{"formula": "RhNi18Mg17O36", "sg": "C2/m, no. 12", "xc": "r2SCAN+U", "enthalpy of formation [eV atom⁻¹]": -2.07}
{"formula": "WHf2Sc6C8", "sg": "P-31m, no. 162", "xc": "r²SCAN", "enthalpy of formation [eV atom⁻¹]": -0.67}